| Crystal | Space group | Theory | Remark | ΔH_mix relative to In2PSb (C2/m) and In2PAs (C2/m) [meV/atom] |
|---|---|---|---|---|
| In6P3SbAs2 | C2/m | PET-OMat-S (machine-learned potential) | doubtful: the cell and its end members may not have kept one structure | 8.510 |